First-principles data

Sb3TeS (#13), periodic 2/2 multilayer by SCAN+rVV10 → theoretical bandgap energy 0.00 eV